DFT results

alpha-Al2O3 (R-3c), Si on Al's site next to interstitial H, charge +1, spin 1/2, about C1 symmetry, nucleus: O with 4 Al at 1.85 to 2.00 Å and 1 H at 2.03 Å, 2.03 Å from the atom with the most spin | r2SCAN on HSE06 geometries (remark: this charge is never the stable one; in a test radical the isotropic part was over 25% off the all-electron value) | isotropic ¹⁷O hyperfine coupling a -43.7 MHz | axial ¹⁷O hyperfine coupling b (A∥ = a + 2b) -10.3 MHz
a-InGaZnO<sub>4</sub> (low density, 5.24 g/cc), 13 O atoms (those within 4 Å of the defect) at interstitial H (charge -1; as H on metal; nearest metals In at 1.8 Å, In at 1.9 Å, Zn at 2.6 Å, Ga at 2.8 Å and In at 3.4 Å) | r²SCAN (remark: not checked against measurements; a learned potential made the glass; usually not the lowest form at this charge; includes a lasting rearrangement of the glass; without the cell's charged background, about 0.2 eV higher per unit of positive charge) | mean initial-state O 1s binding-energy shift (relative to the same atoms without the defect) -0.08 eV